K2NaInI4 (space group P2/m) was studied in DFT-r2SCAN, where its shortest center-to-vertex distance in the Na coordination polyhedron equals 3.337 angstrom and its largest Na–ligand distance in the first coordination shell equals 3.356 angstrom.